{"formula": "cubic cadmium telluride", "case": "ε_biax = +1% in the (001) plane, all other strains zero", "xc": "GLLB-SC", "hole effective mass (harmonic mean over directions) [m_e]": 0.194, "measured": "unstrained CdTe (zincblende, F-43m): hole mass 0.66 m_e (77 K)"}